{"compound": "MgHfIr2", "space_group": "Fm-3m", "system": "(110) surface", "method": "r2SCAN meta-GGA", "ΔE_ads(CO) at the r²SCAN level [eV]": -2.483}
{"compound": "HfTi3C4", "space_group": "Cmmm", "system": "(201) surface", "method": "r2SCAN meta-GGA", "ΔE_ads(CO) at the r²SCAN level [eV]": -1.55}
{"compound": "Ir2MgTa", "space_group": "No. 225", "system": "(110) surface", "method": "r2SCAN meta-GGA", "ΔE_ads(CO) at the r²SCAN level [eV]": -2.12}
{"compound": "rock-salt NZr", "space_group": "No. 225", "system": "(100) surface, slab: large", "method": "r2SCAN meta-GGA", "ΔE_ads(CO) at the r²SCAN level [eV]": -1.093}
{"compound": "Pd8Sb4Tm3", "space_group": "No. 225", "method": "r2SCAN meta-GGA", "remark": "−1.69 eV on another face", "ΔE_ads(CO) at the r²SCAN level [eV]": -1.21}
{"compound": "Pt3Sb4Se2", "space_group": "No. 157", "system": "(0001) surface", "method": "r2SCAN meta-GGA", "ΔE_ads(CO) at the r²SCAN level [eV]": -0.21}
{"compound": "perovskite-type BRh3Sc", "system": "(100) surface", "method": "r2SCAN meta-GGA", "ΔE_ads(CO) at the r²SCAN level [eV]": -2.281}
{"compound": "Ru4AlSi3", "space_group": "I4/mmm", "method": "r2SCAN meta-GGA", "ΔE_ads(CO) at the r²SCAN level [eV]": -2.048}